| formula | case | functional | remark | molecular adsorption energy (negative if bound) [eV] |
|---|---|---|---|---|
| TiN(111) covered by a complete O layer continuing the N sublattice, with H on one third of the O atoms | bis(ethylcyclopentadienyl)ruthenium adsorbed on a full inhibitor layer of 3-hexyne (bound by hexyne + H* → C6H11*; 3.1 per nm²), in-plane cell area 1.62 nm² | optB88-vdW//r2SCAN+rVV10 | not checked against measurements | -0.82 |